| formula | symmetry | method | result |
|---|---|---|---|
| YNi2Al | P63/mmc | r2SCAN | hyperbolic spectral bandwidth Δ(ħω) 0.00 eV; mean imaginary part of the interband dielectric function from 800 to 2500 nm 25 |
| Ca5 P12 Rh19 | P-62m | r2SCAN | single-crystal elastic constant C11 282 GPa; single-crystal elastic constant C12 157 GPa; single-crystal elastic constant C13 136 GPa; single-crystal elastic constant C33 253 GPa; single-crystal elastic constant C44 84.9 GPa |